Simulation summary

Task: estimate the HSE result for As_i in tetragonal perovskite BaTiO3 (remark: the perfect host is probably unstable at 0 K; a lower state may be missing; a charge may not be stable; the host's gap is unsure; this method missed its lab check).
Answer: transition level above valence band (+4/+3) 1.21 eV and transition level below conduction band (+4/+3) 2.15 eV

Task: estimate the r²SCAN result for Au_i in 4H-SiC (net spin 1 μB at charge +2 and 0 μB at charge +1, in a metastable form at charge +1) (remark: this method missed its lab check).
Answer: transition level above valence band (+2/+1) 0.20 eV and transition level below conduction band (+2/+1) 2.41 eV

Q: What does DD-r2SCAN give for a Si_Hf-C_O pair in monoclinic HfO2 (P2_1/c) (in its lowest form at each charge) (remark: its two charges lie on unlike sites or axes; not checked against measurements)?
A: The transition level above valence band (+2/-2) is 3.86 eV, the pressure coefficient of the transition level's height above the valence band (+2/-2) is 18 meV/GPa and the pressure coefficient of the transition level's depth below the conduction band (+2/-2) is -10 meV/GPa.

Q: What does rev-vdW-DF2 give for S_Zr defect in a free-standing 1T-ZrS2 monolayer (remark: one charge is never the lowest in HSE06 (negative U); such values missed their lab check)?
A: The transition level above valence band (0/-1) is 1.35 eV, the transition level below conduction band (0/-1) is -0.21 eV, the transition level relative to the vacuum level (0/-1) is -5.24 eV, the transition level above valence band (-1/-2) is 1.21 eV, the transition level below conduction band (-1/-2) is -0.07 eV and the transition level relative to the vacuum level (-1/-2) is -5.39 eV.

Q: What does DD-RSH-CAM give for F_Se in rhombohedral InSe (on the 3a site with 3 In neighbours at a mean 2.65 Å) (remark: this method missed its lab check)?
A: The transition level above valence band (+1/-1) is 1.00 eV and the transition level below conduction band (+1/-1) is 0.44 eV.

Task: estimate the DD-r2SCAN result for a vacancy of O next to a vacancy of O in beta-Ga2O3 (C2/m) (on the O site with 3 Ga neighbours at a mean 1.91 Å and the O site with 3 Ga neighbours at a mean 1.87 Å, net spin 1 μB at charge +1 and 0 μB at charge 0, in a metastable form at charge 0) (remark: one charge is never the lowest (negative U)).
Answer: transition level above valence band (+1/0) 4.10 eV and transition level below conduction band (+1/0) 1.44 eV

Q: What does DD-RSH-CAM give for C_Si in HfSiO4 (I4_1/amd)?
A: The transition level above valence band (0/-2) is 6.74 eV and the transition level below conduction band (0/-2) is 2.12 eV.

Task: estimate the HSE result for Hf_Al in theta-Al2O3 (C2/m) (in its lowest form at each charge) (remark: not checked against measurements).
Answer: transition level above valence band (+1/0) 5.66 eV, pressure coefficient of the transition level's height above the valence band (+1/0) 6 meV/GPa and pressure coefficient of the transition level's depth below the conduction band (+1/0) 40 meV/GPa

Task: estimate the r2SCAN with HSE06 band edges result for interstitial Ta in CuAu-ordered GaAlAs2 (P-4m2) (an ordered alloy) (remark: a lower state may be missing; spin-orbit coupling matters here, and is left out; less sure for a partly filled d or f shell).
Answer: transition level above valence band (+2/+1) 0.85 eV, transition level below conduction band (+2/+1) 0.99 eV, transition level above valence band (+1/0) 1.27 eV and transition level below conduction band (+1/0) 0.58 eV

Task: estimate the DD-r2SCAN result for B on Si's site next to interstitial H in beta-Si3N4 (P63/m) (net spin 1 μB at charge -1 and 0 μB at charge -2, in a metastable form at charge -2) (remark: one charge is never the lowest (negative U); it has rearranged away from the named sites; the pair isn't bound at some charges).
Answer: transition level above valence band (-1/-2) 3.91 eV and transition level below conduction band (-1/-2) 3.04 eV

Task: estimate the G₀W₀@r2SCAN + r2SCAN relaxation energies result for Ga_C in C (Fd-3m) (remark: the host's gap may be too narrow; not converged with the cell's size; not checked against measurements).
Answer: transition level above valence band (0/-1) 1.25 eV

Task: estimate the DD-r2SCAN result for Pt_i in α-quartz SiO2 (P3_221) (net spin 1 μB at charge -1 and 0 μB at charge -2, in a metastable form at charge -1) (remark: one charge is never the lowest (negative U)).
Answer: transition level above valence band (-1/-2) 6.23 eV and transition level below conduction band (-1/-2) 4.35 eV

Q: What does r²SCAN give for B on Mg's site next to F on O's site in MgO (Fm-3m) (in its lowest form at each charge) (remark: not checked against measurements)?
A: The transition level above valence band (+2/+1) is 4.25 eV, the pressure coefficient of the transition level's height above the valence band (+2/+1) is -15 meV/GPa and the pressure coefficient of the transition level's depth below the conduction band (+2/+1) is 77 meV/GPa.

Q: What does G₀W₀@r2SCAN + r2SCAN+rVV10 relaxation energies give for Ga_Mo in 2H-MoS2 (P6_3/mmc) (remark: a charge may not be stable; a lower state may be missing; a doubtful quasiparticle; not converged with the cell's size; not checked against measurements)?
A: The transition level above valence band (-2/-3) is 1.57 eV.

Task: estimate the HSE result for amorphous indium gallium zinc oxide (In:Ga:Zn = 2:1:2 in atomic ratio) with interstitial oxygen (at a site where it rests at charge 0 as a peroxide ion, with O bonded to Ga at 2.12 Å, In at 2.23 Å, and O bonded to Ga at 1.94 Å, Zn at 1.97 Å) (remark: a learned potential made the glass; not checked against measurements, and a related check on crystals missed; one site in one model).
Answer: transition level above valence band (0/-2) 1.70 eV

Task: estimate the DD-RSH-CAM result for F_i in monoclinic As2Se3 (remark: a lower state may be missing; a charge may not be stable; the guest may have taken a host atom's site; this method missed its lab check).
Answer: transition level above valence band (+3/+1) 0.09 eV and transition level below conduction band (+3/+1) 2.10 eV

Q: What does r2SCAN+rVV10 give for Ti on Mo's site beside a vacancy of Te in free-standing monolayer 2H-MoTe2 (remark: such values missed their lab check)?
A: The transition level above valence band (+1/0) is -0.11 eV, the transition level below conduction band (+1/0) is 1.28 eV, the transition level relative to the vacuum level (+1/0) is -5.19 eV, the transition level above valence band (0/-1) is 0.54 eV, the transition level below conduction band (0/-1) is 0.63 eV and the transition level relative to the vacuum level (0/-1) is -4.53 eV.

Q: What does r²SCAN give for interstitial oxygen in amorphous gallium zinc oxide (Ga:Zn = 2:1) (at a site where it rests at charge 0 as a peroxide ion, with O bonded to Ga at 1.85 Å, Ga at 1.97 Å, and O bonded to Zn at 2.03 Å, Ga at 2.13 Å) (remark: a learned potential made the glass; not checked against measurements, and a related check on crystals missed; one site in one model)?
A: The transition level above valence band (0/-2) is 0.39 eV.

Task: estimate the dielectric-dependent range-separated hybrid r2SCAN result for O on S's site in free-standing monolayer 1T-HfS2 (remark: the defect holds the carrier little better than the perfect sheet does; such values missed their lab check).
Answer: transition level above valence band (+2/0) -0.04 eV, transition level below conduction band (+2/0) 3.10 eV and transition level relative to the vacuum level (+2/0) -7.54 eV

Q: What does HSE give for Cr_i in B-Ta2O5 (C2/c) (remark: a lower state may be missing; less sure for a partly filled d or f shell; a charge may not be stable; an unsure finite-size correction; the carriers may be the host's own; the host's gap is unsure; this method missed its lab check)?
A: The transition level above valence band (+6/+5) is 0.05 eV and the transition level below conduction band (+6/+5) is 4.71 eV.

Q: What does r2SCAN+rVV10 with HSE06 band edges give for Cr_B in h-BN (remark: less sure for a partly filled d or f shell; the host's gap may be too narrow; this method missed its lab check)?
A: The transition level above valence band (+1/0) is 2.21 eV, the transition level below conduction band (+1/0) is 3.30 eV, the transition level above valence band (0/-1) is 4.41 eV and the transition level below conduction band (0/-1) is 1.11 eV.

Q: What does DD-r2SCAN give for a B_Al-B_Al pair in AlN (in its lowest form at each charge) (remark: the pair may not be bound; its two charges lie on unlike sites or axes; not checked against measurements)?
A: The transition level above valence band (+1/0) is 1.86 eV, the pressure coefficient of the transition level's height above the valence band (+1/0) is -35 meV/GPa and the pressure coefficient of the transition level's depth below the conduction band (+1/0) is 78 meV/GPa.

Task: estimate the r2SCAN with HSE06 band edges result for Ti_Si in sinoite (Si2ON2) (remark: less sure for a partly filled d or f shell; an unsure finite-size correction; a charge may not be stable; the host's gap may be too narrow; this method missed its lab check).
Answer: transition level above valence band (-2/-3) 6.25 eV and transition level below conduction band (-2/-3) 0.37 eV

Task: estimate the HSE result for Cl_i in cubic BAs (F-43m) (remark: a lower state may be missing; not converged with the cell's size; this method missed its lab check).
Answer: transition level above valence band (+1/0) 1.02 eV, transition level below conduction band (+1/0) 0.81 eV, transition level above valence band (0/-1) 1.29 eV and transition level below conduction band (0/-1) 0.53 eV